crystal & space group & functional & remark & net magnetic moment [μB per atom] \\
\hline
Cs2NaAgCl6 & Fm-3m & r2SCAN meta-GGA & - & 0.00 \\
orthorhombic Co$_2$Si & - & DFT (PBEsol) & the magnetic order is undecided & 0.14 \\